Computed values

PBEsol+D3(BJ) gives Zn2CdHg3O6 (zinc cadmium mercury oxide) in #1 (remark: doubtful: it includes the strain energy of another functional's geometry) an energy relative to the composition-weighted average of ZnCd2O3 and ZnHg2O3 in their Cc forms of 1.963 meV/atom.